rev-vdW-DF2 predicts that Ni–ring bond cleavage on Al-terminated Ni2Al3(10-11) (Ni(cyclo[C(CHCH3)CHCHCHCH])* → Ni* + cyclo[C(CHCH3)CHCHCHCH]*) (remark: the surface itself rearranges) has a Ni–C distance in the transition state, breaking bond of 2.65 Å, a TS imaginary mode frequency with a frozen slab (absolute value) of 84 cm-1, a Bader charge on the adsorbate in the transition state (net) of -3.00 e and a ZPVE correction to the forward barrier height of -0.04 eV.
rev-vdW-DF2 gives the reaction Ni(EtCp)2* → Ni(EtCp)* + (EtCp)* on Ni/Si-terminated NiSi(010) (axes b < a < c) (remark: DFT didn't follow the whole path) a Ni–C distance in the transition state, breaking bond of 2.08 Å, a TS imaginary mode frequency with a frozen slab (absolute value) of 66 cm-1, a Bader charge on the adsorbate in the transition state (net) of -0.96 e and a ZPVE correction to the forward barrier height of -0.09 eV.